With r2SCAN+D3(BJ), we obtain for hcp Ar (at 4 GPa) a reciprocal of the direction-averaged inverse hole effective mass of 1.751 m0.
With BEEF-vdW, we obtain for Fe2Ni (Immm, orthorhombic) (biaxial ε∥ = +2%, (010) plane) a N(E) within ~0.2 eV of EF of 0.816 states/eV per atom, a mean Fermi velocity ⟨vF⟩ of 3.129 10⁵ m/s, a spin polarisation near the Fermi level of -64.69 % and a largest local magnetic moment (spin contribution) of 2.597 μ_B.
With r2SCAN+rVV10, we obtain for FeMoO6Te (P2_12_12, orthorhombic) (remark: not the ground state) a largest local magnetic moment (spin contribution) of 3.542 μ_B.
With DFT (LDA), we obtain for Al2Mn (P4/mmm, tetragonal) (120° spin-spiral state) a net magnetic moment μ of 0.00 Bohr magnetons per atom.
With r2SCAN+SOC, we obtain for Mg4LaGa3 (P4/mmm) an E_form of -0.39 eV atom⁻¹.
With r2SCAN+D3(BJ)-ATM, we obtain for Br6C6 (P2_1/c, monoclinic) a me* of 0.64 m0.
With DFT-HSE06, we obtain for CoNi2RhRu2 (Cm, monoclinic) (remark: doubtful: the run may have ended in a false, metastable or unconverged electronic or spin state) a N(E) within ~0.4 eV of EF of 0.521 states/eV per atom, a spin polarisation near the Fermi level of -2.48 % and a largest local magnetic moment (spin contribution) of 2.326 μ_B.
With DFT-HSE06, we obtain for P6Sc8Zr (R-3, rhombohedral) (at 1.5 GPa) a calculated bandgap of 0.00 eV.
With DFT-PBEsol, we obtain for AuLa2LiO2Te2 (P-4m2, tetragonal) (at the lattice parameters of LiLa2AuO2Se2) a bulk modulus K of 109 GPa.
With PET-OMat-S (machine-learned potential), we obtain for C2GaSiTi4 (P-6m2, hexagonal) a cell volume per atom of 13.4 A^3/atom.
Calculations on inverse Heusler CoFe2Si (F-43m, cubic) (+3% biaxial strain in (001), no Poisson relaxation) with PBEsol+DMFT yield a maximum PM-phase persistent d-shell moment of 2.462 μ_B and a largest instantaneous d-electron local moment of 2.691 μ_B.
With DFT-HSE06, we obtain for AgAl3Cu2In (Amm2, orthorhombic) an E_form of 0.03 eV atom⁻¹.
Calculations on HgPbSe3Zn (P3m1, trigonal) with DFT-PBEsol yield a cell volume per atom of 29.3 A^3/atom.
Calculations on NiPt2PdSi4 (Pm) with DFT-PBEsol yield a N(E) within ~0.2 eV of EF of 0.282 states/eV per atom.
Calculations on CuIn2NaSe4 (C2, monoclinic) with Hartree-Fock (remark: doubtful: it includes the strain energy of another functional's geometry) yield an E − E(I-42m ordering) of -13.18 meV per atom.
Calculations on Au4Ag4Pb (I4/mmm) with OFR2 yield a calculated bandgap of 0.00 eV.
Calculations on AgIn5 (Cmmm, orthorhombic) (biaxial ε∥ = +0.8%, (100) plane) with DFT-PBEsol yield a cell volume per atom of 23.7 A^3/atom.
Calculations on ordered PbCdSe0.5Te1.5 (Pmm2, orthorhombic) with DFT-PBEsol yield an E_form of -0.34 eV atom⁻¹.
With DFT-r2SCAN, we obtain for CrMn2Rh12W (I4/mmm, tetragonal) a lattice parameter along the a axis of 7.627 Å, a c of 7.609 Å, a ρ of 11.86 g/cm³ and a mean nearest-neighbor separation of 2.676 Å.
Calculations on KScTe2 (R-3m, rhombohedral) with MS1 yield a cell volume per atom of 33.4 A^3/atom.
Calculations on ClSV (C2/m, monoclinic) (-2.4% strain along [010], no Poisson relaxation) with rev-vdW-DF2 (remark: doubtful: the average over energy may be far from the value at the Fermi level itself, and can even change the other way) yield a N(E) within ~0.2 eV of EF of 0.664 states/eV per atom.
Calculations on C7H6N2 (P2_1, monoclinic) (at 1.5 GPa) with HSE06+D3 yield a longest N bond length in the first coordination shell of 1.343 Å and a relative volume change of -8.948 %.
Calculations on B3Fe2 (Cmcm, orthorhombic) with DFT-PBEsol yield a lowest zone-centre optic mode frequency (negative when imaginary) of 120.9 cm⁻¹.
Calculations on Al2Ga2Yb (I4/mmm, tetragonal) with DFT-PBEsol (remark: 4f levels left out) yield a calculated bandgap of 0.00 eV.